DFT results

Crystal & Symmetry & Case & Theory & Remark & Lattice contribution to the thermal conductivity at 300 K with 1 × 10¹⁷ defects per cm³ [W/(m K)] & k$_L$ (300 K, defect conc. 1e18 cm⁻³) [W/(m K)] & Phonon thermal conductivity at 300 K and a defect density of 1 × 10¹⁹ cm⁻³ [W/(m K)] & Lattice thermal conductivity (LTC) with 1 × 10^20 defects/cm^3 at T = 300 K [W/(m K)] & 300 K lattice thermal conductivity at a defect density of 1E21 cm-3 [W/(m K)] \\
\hline
3C-SiC & F-43m & interstitial B, charge +3, no free-carrier scattering & PBEsol (partly with r2SCAN force constants) + T-matrix and Boltzmann transport & the same calculation in r2SCAN missed its lab check on dopants that give free carriers; the defect's scattering is probably a little low; may not be converged in the phonon mesh & 482 & 478 & 444 & 326 & 189 \\